Simulation summary

compound & space group & case & functional & result \\
\hline
BeV2O6 & C2/c & - & r2SCAN + spin-orbit coupling & spin-splitting energy ΔE (VB) 0.00 meV; linear-in-k valence-band spin-splitting parameter 0.00 eV Å; SOC-induced conduction-band spin splitting 0.00 meV; CB spin-splitting coefficient α 0.00 eV Å \\
Ca$_{7}$Tl$_{3}$N$_{2}$ & Cmmm, no. 65 & - & r2SCAN & DOS(E$_{F}$) (with SOC) 0.48 per eV per atom \\
Ti$_{3}$Sb & I4/mcm, no. 140 & - & r2SCAN & E$_{f}$ -0.37 eV atom⁻¹ \\
K2EuSi4O10F & P21/m & 151Eu Mössbauer spectrum & r2SCAN & δ$_{IS}$ (Eu, rel. to EuF$_{3}$) 2.1 mm/s \\
KNa$_{2}$NpO$_{4}$ & Fmmm, no. 69 & - & r2SCAN+U & ⟨V$_{Bader}$⟩(K) 17.3 Å³; ⟨V$_{Bader}$⟩(Na) 8.3 Å³; ⟨V$_{Bader}$⟩(Np) 16.0 Å³; ⟨V$_{Bader}$⟩(O) 16.1 Å³ \\
NdIr3 & R-3m & - & r2SCAN & atomic volume 18.2 Å³/atom \\
Rb2HgI2F2 & I4/mmm & - & r2SCAN+rVV10 & Hg–F nearest-neighbor distance 2.46 Å; Hg–I nearest-neighbor distance 2.78 Å; Rb–F nearest-neighbor distance 2.99 Å \\
Ca$_{2}$Zn$_{3}$Al$_{4}$Sn & P-4m2, no. 115 & - & r2SCAN & number of electrons in occupied 5p states per Sn atom 3.1; band center ε_5p − E$_{F}$ of occupied Sn states -3.92 eV \\
Ca$_{2}$MgCu$_{4}$ & I4/mcm, no. 140 & - & r2SCAN & reflectivity (450 nm) 54 %; reflectivity (550 nm) 62 %; reflectivity (633 nm) 64 %; reflectivity (650 nm) 65 % \\
wurtzite AlAs & P63mc & - & r2SCAN & ⟨V$_{Bader}$⟩(Al) 7.4 Å³; ⟨V$_{Bader}$⟩(As) 38.4 Å³ \\
CsNa$_{2}$TeCl & Cmcm, no. 63 & - & r2SCAN+rVV10 shifted to the HSE06 gap & direct absorption onset at α = 1 μm⁻¹ 3.28 eV; calculated offset of the absorption onset above the band gap 0.10 eV; direct absorption onset at α = 10 μm⁻¹ 3.98 eV; direct optical absorption coefficient α at λ = 589 nm 0.00 per μm; ideal solar cell efficiency for a 0.5 μm thick absorber with direct absorption only 2.4 % \\
CsNiCoCl$_{6}$ & P312, no. 149 & - & HSE06 & calculated E$_{g}$ (direct) 3.28 eV \\
Fe$_{2}$AlO$_{4}$ & I-4m2, no. 119 & - & r2SCAN+U & m$_{h}$* (ab plane) 1.7 mₑ \\
CaYPd$_{2}$Al$_{4}$ & Amm2, no. 38 & - & r2SCAN & elastic stiffness constant C$_{44}$ 36.8 GPa; elastic stiffness constant C$_{55}$ 43.0 GPa; elastic stiffness constant C$_{66}$ 79.0 GPa \\
FeRuIrGa & F-43m, no. 216 & - & r2SCAN & logarithmic derivative of the magnetic moment with respect to volume 0.33; inverse volume compressibility 247 GPa \\
Ag$_{2}$AsSe$_{2}$S & Cmc2$_{1}$, no. 36 & - & r2SCAN+rVV10 & reflectivity (450 nm) 34 %; reflectivity (550 nm) 24 %; reflectivity (633 nm) 20 %; reflectivity (650 nm) 19 % \\
La$_{5}$Si$_{3}$O & I4/mcm, no. 140 & - & r2SCAN & E$_{f}$ -1.26 eV atom⁻¹ \\
C$_{4}$H$_{8}$CuN$_{2}$O$_{6}$ & P2$_{1}$/c, no. 14 & - & r2SCAN+U+rVV10 & ⟨V$_{Bader}$⟩(N) 18.7 Å³; ⟨V$_{Bader}$⟩(H) 4.6 Å³; ⟨V$_{Bader}$⟩(Cu) 9.1 Å³; ⟨V$_{Bader}$⟩(C) 6.6 Å³; ⟨V$_{Bader}$⟩(O) 16.0 Å³ \\
rocksalt DyBi & - & - & r2SCAN+rVV10 & bare intraband plasma frequency ħω_p 2.39 eV; lowest volume plasmon energy E$_{p}$ 13.04 eV; α$_{s}$ (opaque sample) 58 %; VLT (10 nm film) 32 %; mean imaginary part of the interband dielectric function from 800 to 2500 nm 10 \\
C2H9Cl2NNiO4 & P21 & - & r2SCAN+U+rVV10 & electron density-of-states effective mass 9.4 mₑ; effective density of states at the conduction band edge at 300 K 7.2e+20 cm^-3; energy distance to the next-lowest conduction band with the same spin orientation 0.00 eV; ΔE from CBM to opposite-spin CBM 1.36 eV; effective mass of holes 4.9 mₑ; density of states effective mass of holes 5.1 mₑ \\
La2InSn & Amm2 & - & r2SCAN & DOS(E$_{F}$) (with SOC) 0.52 per eV per atom \\
KAsSeS & Cc, no. 9 & - & r2SCAN+rVV10 & energy separation ΔE to the next valence band 0.10 eV \\
LaInTe$_{2}$ & R3m, no. 160 & - & r2SCAN+rVV10 & energy separation ΔE to the next valence band 1.10 eV \\
Fe$_{2}$VSi & Fm-3m, no. 225 & - & r2SCAN & σ$_{abs}$/V for a small spherical nanoparticle in water at λ = 400–700 nm 7.4 μm²/μm³; σ$_{abs}$/V for a small spherical nanoparticle in water at λ = 700–1350 nm 3.2 μm²/μm³ \\